{"formula": "C-site vacancy in the interface region of SiO2 on a 4H-SiC(1-100) substrate", "case": "0.2 Å into the 4H-SiC from interface 1, at a site bonded to 1 O + 3 Si", "xc": "HISS", "remark": "one site in one model; shallow levels aren't counted; the defect moves or rebonds away from this site; its rebonding leaves an atom further out short of a bond", "equilibrium charge state for EF = E_VBM of 4H-SiC [e]": 1, "stable charge state at the CBM of 4H-SiC [e]": 0.00}